Simulation summary

Crystal & Symmetry & System & measured & Method & Surface energy σ [J/m^2] \\
\hline
Co$_{3}$Ir$_{2}$Ga$_{4}$Al$_{2}$ & P$\bar{3}$m1 & (01$\bar{1}$4) face, without spin polarization & - & PBEsol & 1.7 \\
Ca$_{2}$MgMoO$_{6}$ & P$\bar{1}$ & (011) face & - & r²SCAN & 0.8 \\
C & Immm & (103) face & C (graphite, P63/mmc): mean surface energy = 0.11 J/m² (powder) & r2SCAN+rVV10 & 0.1 \\
Ca$_{3}$Ag$_{2}$Al$_{7}$ & R$\bar{3}$m & (02$\bar{2}$1) face & - & r²SCAN & 1.0 \\